Compound	System	Functional	Remark	O 1s XPS binding energy shift vs. the mean over O atoms in the defect-free film [eV]
a-InGaZnO4 cooled at a rate of 270 × 10¹² K/s	O atom (neighbours Ga at 2.01 Å (which has 5 O), In at 2.11 Å (5 O), In at 2.17 Å (6 O); 2.05 Å from the defect) at an O vacancy (charge +2; the missing O was bonded to 3 In and 1 Ga; nearest metals In at 2.0 Å, In at 2.2 Å, Ga at 2.8 Å, In at 2.8 Å and In at 3.5 Å)	r²SCAN ΔSCF	not checked against measurements; a learned potential made the glass; the structure isn't a minimum in HSE06; includes a lasting rearrangement of the glass; without the cell's charged background, about 0.2 eV higher per unit of positive charge	-0.13